| Crystal | Symmetry | System | Method | Remark | Result |
|---|---|---|---|---|---|
| cubic gold | Fm-3m, #225 | migration of a substitutional Sb impurity atom into a neighboring V_Au, jump vector (0, 0.5, 0.5) in fractional coordinates, jump length 2.92 Å | DFT (PBEsol) | not checked against measurements | energy barrier 0.52 eV |
| cubic iridium | Fm-3m, #225 | migration of a substitutional Ru impurity atom into a neighboring V_Ir, jump vector (0, 0.5, 0.5) in fractional coordinates, jump length 2.72 Å | DFT (PBEsol) | not checked against measurements; not relaxed in its magnetic state | energy barrier 2.90 eV |
| TaSi2 | P6222 | jump of one host Si atom into a neighboring Si vacancy, 2.62 Å jump with fractional vector 0.32, 0.63, 0 | DFT (PBEsol) | not checked against measurements | energy barrier 0.69 eV |
| TiSi2 | Cmcm | jump of one host Ti atom into a neighboring Ti vacancy, 3.31 Å jump with fractional vector 0, -0.21, 0.5 | r2SCAN meta-GGA | not checked against measurements | energy barrier 5.03 eV |
| Rh | Fm-3m | jump of one solute Pd atom into a neighboring Rh vacancy, 2.69 Å jump with fractional vector 0, 0.5, 0.5 | DFT (PBEsol) | not checked against measurements | energy barrier 1.48 eV |
| tetragonal pentamolybdenum trisilicide | I4/mcm, #140 | hop of a host Si atom into an adjacent Si vacancy, 3.33 Å jump between equivalent Si(8h) sites, fractional displacement (0.17, -0.17, -0.5) | DFT (PBEsol) | not checked against measurements | energy barrier 3.02 eV |
| cubic zirconium trialuminide | Pm-3m, #221 | hop of a host Al atom into an adjacent Al vacancy, jump vector (0.5, 0.5, 0) in fractional coordinates, jump length 2.89 Å | r2SCAN meta-GGA | not checked against measurements | energy barrier 1.00 eV |
| W | Im-3m | jump of one solute Hf atom into a neighboring W vacancy, 2.74 Å jump with fractional vector 0.5, 0.5, 0.5 | r2SCAN meta-GGA | not checked against measurements | energy barrier 1.28 eV |
| trigonal Al3Pd2 | P-3m1, #164 | hop of a host Pd atom into an adjacent Pd vacancy, jump vector (0.33, 0.67, -0.31) in fractional coordinates, jump length 2.93 Å | r2SCAN meta-GGA | not checked against measurements | energy barrier 2.49 eV |
| tetragonal Al3Os2 | I4/mmm, #139 | hop of a host Os atom into an adjacent Os vacancy, jump vector (0, 0, 0.21) in fractional coordinates, jump length 3.03 Å | r2SCAN meta-GGA | not checked against measurements | energy barrier 2.44 eV |
| orthorhombic platinum silicide | Pnma, #62 | hop of a host Si atom into an adjacent Si vacancy, jump vector (0.14, -0.5, -0.5) in fractional coordinates, jump length 3.56 Å | RPBE | not checked against measurements; the crystal distorts easily, so it may depend on the cell | energy barrier 1.33 eV |
| Al3Ni | Pnma | jump of one host Al atom into a neighboring Al vacancy, 2.78 Å jump with fractional vector 0.16, 0.19, 0.45, from the 4c Al site to the 8d Al site | r2SCAN meta-GGA | not checked against measurements | energy barrier 0.45 eV; energy barrier of the reverse jump 0.56 eV |
| tetragonal dihafnium silicide | I4/mcm, #140 | hop of a host Hf atom into an adjacent Hf vacancy, jump vector (-0.31, 0.31, 0) in fractional coordinates, jump length 2.91 Å | RPBE | not checked against measurements | energy barrier 0.79 eV |
| cubic rhodium silicide | P2_13, #198 | hop of a host Si atom into an adjacent Si vacancy, jump vector (0.18, 0.32, 0.5) in fractional coordinates, jump length 2.9 Å | RPBE | not checked against measurements | energy barrier 0.67 eV |
| hexagonal ruthenium | P6_3/mmc, #194 | hop of a host Ru atom into an adjacent Ru vacancy, jump vector (0.33, 0.67, 0.5) in fractional coordinates, jump length 2.64 Å | r2SCAN meta-GGA | not checked against measurements | energy barrier 2.37 eV |
| orthorhombic lutetium monosilicide | Cmcm, #63 | hop of a host Si atom into an adjacent Si vacancy, jump vector (0, 0, -1) in fractional coordinates, jump length 3.75 Å | DFT (PBEsol) | not checked against measurements | energy barrier 3.56 eV |
| cubic tantalum | Im-3m, #229 | migration of a substitutional Mo impurity atom into a neighboring V_Ta, jump vector (0.5, 0.5, 0.5) in fractional coordinates, jump length 2.86 Å | RPBE | not checked against measurements | energy barrier 0.83 eV |
| hexagonal pentatitanium trisilicide | P6_3/mcm, #193 | hop of a host Ti atom into an adjacent Ti vacancy, initial site 4d (Ti), final site 6g (Ti), separation 3.12 Å, jump vector (-0.08, 0.33, 0.25) in units of the lattice vectors | DFT (PBEsol) | not checked against measurements | energy barrier 2.29 eV; energy barrier of the reverse jump 3.03 eV |
| rhombohedral Al5Mo | R-3c, #167 | hop of a host Al atom into an adjacent Al vacancy, Al(12c) → Al(18e), jump distance 2.71 Å, fractional jump vector (0.34, 0, 0.08) | r2SCAN meta-GGA | not checked against measurements | energy barrier 0.76 eV; energy barrier of the reverse jump 0.55 eV |
| cubic copper | Fm-3m, #225 | migration of a substitutional Cr impurity atom into a neighboring V_Cu, jump vector (0, 0.5, 0.5) in fractional coordinates, jump length 2.53 Å | RPBE | not checked against measurements | energy barrier 0.56 eV |
| cubic Al2Lu | Fd-3m, #227 | hop of a host Lu atom into an adjacent Lu vacancy, jump vector (0.25, 0.25, 0.25) in fractional coordinates, jump length 3.34 Å | RPBE | not checked against measurements | energy barrier 0.79 eV |
| cubic AlMo3 | Pm-3n, #223 | hop of a host Al atom into an adjacent Al vacancy, jump vector (0.5, 0.5, 0.5) in fractional coordinates, jump length 4.28 Å | RPBE | not checked against measurements | energy barrier 7.28 eV |
| cubic Al2Sc | Fd-3m, #227 | hop of a host Sc atom into an adjacent Sc vacancy, jump vector (0.25, 0.25, 0.25) in fractional coordinates, jump length 3.27 Å | r2SCAN meta-GGA | not checked against measurements | energy barrier 0.94 eV |
| orthorhombic zirconium disilicide | Cmcm, #63 | hop of a host Si atom into an adjacent Si vacancy, 3.48 Å hop, Δr = (-0.5, 0.2, 0) in fractional coordinates, Si 4c site (NN Si, 2.39 Å) → Si 4c site (NN Si, 2.60 Å) | r2SCAN meta-GGA | not checked against measurements | energy barrier 1.14 eV; energy barrier of the reverse jump 1.59 eV |